Task: estimate the r²SCAN result for Ti4ScN5 [Immm].
Answer: ρph(300 K) along the best-conducting direction (r2SCAN, SOC-corrected where applicable) 21.67 uOhm cm

Q: What does r²SCAN give for ScY2C2 [P-3m1] (spin-orbit: if heavy)?
A: The ρph(300 K) along the best-conducting direction (r2SCAN, SOC-corrected where applicable) is 22.81 uOhm cm, the r2SCAN electrical resistivity anisotropy ratio (max/min, including any SOC correction) is 13.29, the phonon contribution to the resistivity at 77 K from Ziman's formula with the r2SCAN functional and any spin-orbit coupling (SOC) correction is 3.76 uOhm cm, the d ln ρe-ph/dT at T = 300 K (r2SCAN, SOC-corrected where applicable) is 0.410 % per K, the electron Drude lifetime τD at T = 300 K from r2SCAN, with spin–orbit correction if any is 32.0 fs and the intraband plasma energy at the r2SCAN level is 2.15 eV.

Q: What does r²SCAN give for GaMg3N [Pm-3m] (spin-orbit: if heavy)?
A: The ρph(300 K) along the best-conducting direction (r2SCAN, SOC-corrected where applicable) is 13.40 uOhm cm, the r2SCAN electrical resistivity anisotropy ratio (max/min, including any SOC correction) is 1.00, the phonon contribution to the resistivity at 77 K from Ziman's formula with the r2SCAN functional and any spin-orbit coupling (SOC) correction is 1.64 uOhm cm, the d ln ρe-ph/dT at T = 300 K (r2SCAN, SOC-corrected where applicable) is 0.396 % per K, the electron Drude lifetime τD at T = 300 K from r2SCAN, with spin–orbit correction if any is 14.6 fs and the ωp (r2SCAN + SOC correction, if any) is 5.01 eV.

Q: What does r²SCAN give for AlMgYB6 [Pmma] (spin-orbit: if heavy)?
A: The ρph(300 K) along the best-conducting direction (r2SCAN, SOC-corrected where applicable) is 4.10 uOhm cm, the r2SCAN electrical resistivity anisotropy ratio (max/min, including any SOC correction) is 2.71, the phonon contribution to the resistivity at 77 K from Ziman's formula with the r2SCAN functional and any spin-orbit coupling (SOC) correction is 0.26 uOhm cm, the relative temperature coefficient of the electron-phonon resistivity, d(ln ρ)/dT, at 300 K is 0.572 % per K, the electron Drude lifetime τD at T = 300 K from r2SCAN, with spin–orbit correction if any is 31.0 fs and the ωp (r2SCAN + SOC correction, if any) is 4.75 eV.